Calculated properties

N at the Σ19 (116)[1$\bar{1}$0] STGB in bcc Mo, A = 0.61 nm² per solute | DFT-r2SCAN (remark: only its sign was checked against measurements) | Rice-Wang change in the work of separation per solute atom (negative if embrittling) (solute at its most stable site on either fracture surface): -0.99 eV | change in the work of separation per area (solute at its most stable site on either fracture surface): -0.26 J/m²
interstitial C at the coincidence interface of tetragonal MoSi2(110) with Ta-terminated WC-type TaN(0001), one solute atom per 0.71 nm², matched at 4:9 surface cells, rotated by 0.1°, TaN strained by 2.8% and 2.5% | DFT-PBEsol (remark: the same calculation in r2SCAN missed its lab check; an idealized interface, with no sites tried inside the TaN; a lower, rearranged form isn't counted; the conductor would break within itself first) | Rice-Wang change in the work of separation per solute atom (negative if embrittling) (solute on the TaN fracture surface): -0.65 eV
interstitial N at the Σ5 (310)[001] symmetric tilt grain boundary in θ-CuAl2, A = 0.91 nm² per solute | DFT-r2SCAN (remark: not checked against measurements) | Rice-Wang change in the work of separation per solute atom (negative if embrittling) (solute at its most stable site on either fracture surface): -0.35 eV | change in the work of separation per area (solute at its most stable site on either fracture surface): -0.06 J/m² | free-surface segregation energy from an interstitial site in bulk CuAl2 (negative if bound) (solute at its most stable site on either fracture surface): -0.53 eV
Si at the coincidence interface of Mo(110) with Si-terminated 3C-SiC(111), Γ = 1/0.84 atoms/nm², 6:5 interface supercell, twisted by 19.5°, SiC lattice strained 2.3% and 0.2% | DFT-r2SCAN (remark: this method missed its lab check; an idealized interface, with no sites tried inside the SiC; includes a transfer of charge that parted faces wouldn't have) | Rice-Wang change in the work of separation per solute atom (negative if embrittling) (solute on the SiC fracture surface): 0.08 eV | change in the work of separation per area (solute on the SiC fracture surface): 0.02 J/m²
Cl substituting for Si at the metastable form of the coincidence interface of C54 TiSi2(001) with N-terminated wurtzite AlN(000-1), one solute in every 0.79 nm², 4:9 surface cells coincident, 0.1° twist, AlN lattice strained by 2.5% and 1.9%, axes ordered from a (shortest) to c (longest) | DFT-PBEsol (remark: the same calculation in r2SCAN missed its lab check; an idealized interface, with no sites tried inside the AlN; the clean interface may be only metastable; the conductor would break within itself first; includes a transfer of charge that parted faces wouldn't have) | Rice-Wang change in the work of separation per solute atom (negative if embrittling) (solute on the AlN fracture surface): 0.14 eV
Cl substituting for Mo at the metastable form of the coincidence interface of tetragonal MoSi2(110) with O-terminated α-quartz SiO2(0001), Γ = 1/1.59 atoms/nm², 9:7 interface supercell, twisted by 19°, SiO$_2$ lattice strained 4.4% and 4% | DFT-PBEsol (remark: the same calculation in r2SCAN missed its lab check; an idealized interface, with no sites tried inside the SiO2; the partner has distorted; the clean interface may be only metastable; a lower, rearranged form isn't counted; the conductor would break within itself first; the fracture surfaces are metastable; the bare oxygen-rich face may have a lower form) | Rice-Wang change in the work of separation per solute atom (negative if embrittling) (solute on the MoSi2 fracture surface): -1.16 eV
Mn at the Σ3 (112)[1-10] symmetric tilt grain boundary in fcc Rh, one solute atom per 0.71 nm² | DFT-PBEsol (remark: only its sign in r2SCAN was checked against measurements) | Rice-Wang change in the work of separation per solute atom (negative if embrittling) (solute at its most stable site on either fracture surface): -0.09 eV
interstitial C at the Σ7 (321)[-111] symmetric tilt grain boundary in CsCl-type NiAl, one solute atom per 0.92 nm² | DFT-r2SCAN (remark: not checked against measurements) | Rice-Wang change in the work of separation per solute atom (negative if embrittling) (solute at its most stable site on either fracture surface): 0.20 eV | change in the work of separation per area (solute at its most stable site on either fracture surface): 0.03 J/m² | free-surface segregation energy from an interstitial site in bulk NiAl (negative if bound) (solute at its most stable site on either fracture surface): -1.63 eV
interstitial N at the coincidence interface of Al-terminated θ-CuAl2(001) with two sheets of graphene, a single solute atom per 1.08 nm², 3:20 in-plane cell ratio, misoriented by 15°, graphene strained 3.5%/-0.4% | r2SCAN+rVV10 (remark: the same calculation in r2SCAN missed its lab check; an idealized interface, with no sites tried inside the graphene; may not be fully relaxed) | Rice-Wang change in the work of separation per solute atom (negative if embrittling) (solute on the CuAl2 fracture surface): -0.14 eV | change in the work of separation per area (solute on the CuAl2 fracture surface): -0.02 J/m²
interstitial N at the metastable form of the coincidence interface of Al3Sc(111) with N-terminated wurtzite AlN(000-1), Γ = 1/1.16 atoms/nm², 4:13 interface supercell, twisted by 13.9°, AlN lattice strained 3.2% and 3.2% | DFT-r2SCAN (remark: this method missed its lab check; an idealized interface, with no sites tried inside the AlN; the clean interface may be only metastable; the fracture surfaces are metastable; the conductor would break within itself first; includes a transfer of charge that parted faces wouldn't have) | Rice-Wang change in the work of separation per solute atom (negative if embrittling) (solute on the AlN fracture surface): 2.36 eV | change in the work of separation per area (solute on the AlN fracture surface): 0.33 J/m²
hydrogen solute at the Σ11[1$\bar{1}$0](113) symmetrical tilt grain boundary in face-centered cubic copper, A = 0.85 nm² per solute | DFT-PBEsol (remark: only its sign in r2SCAN was checked against measurements) | Rice-Wang change in the work of separation per solute atom (negative if embrittling) (solute left where the cleavage finds it): -0.58 eV
Cu at the Rh/TiN coincidence phase boundary with (111) planes facing each other and N-terminated TiN, Γ = 1/1.00 atoms/nm², 16:13 interface supercell, twisted by 13.9°, TiN lattice strained -0.4% and -0.4% | RPBE (remark: the same calculation in r2SCAN missed its lab check; an idealized interface, with no sites tried inside the TiN) | Rice-Wang change in the work of separation per solute atom (negative if embrittling) (solute on the TiN fracture surface): 0.22 eV
interstitially dissolved F at the (114)[1$\bar{1}$0] symmetric tilt boundary in C11b MoSi$_2$, A = 0.81 nm² per solute | DFT-PBEsol (remark: not checked against measurements; the fracture surfaces are metastable) | Rice-Wang change in the work of separation per solute atom (negative if embrittling) (solute left where the cleavage finds it): -2.74 eV
W solute at the (21$\bar{3}$1) twin boundary in hexagonal close-packed Ru, A = 0.93 nm² per solute | DFT-PBEsol (remark: only its sign in r2SCAN was checked against measurements) | Rice-Wang change in the work of separation per solute atom (negative if embrittling) (solute left where the cleavage finds it): 0.41 eV
interstitial C in the Σ5 (310)[001] symmetric tilt GB of the L1_2 phase Al$_3$Sc, A = 1.06 nm² per solute | DFT-PBEsol (remark: not checked against measurements) | Rice-Wang change in the work of separation per solute atom (negative if embrittling) (solute at its most stable site on either fracture surface): 0.04 eV
N at the Σ5 (210)[001] symmetric tilt grain boundary in bcc W, one solute atom per 0.90 nm² | DFT-PBEsol (remark: only its sign in r2SCAN was checked against measurements) | Rice-Wang change in the work of separation per solute atom (negative if embrittling) (solute at its most stable site on either fracture surface): -1.02 eV